compound & space group & method & a-axis length [Å] & b-axis length [Å] & lattice parameter c [Å] \\
\hline
monoclinic V$_{2}$IrCoSi$_{2}$ & Pm, #6 & r²SCAN & 6.819 & 3.919 & 13.03 \\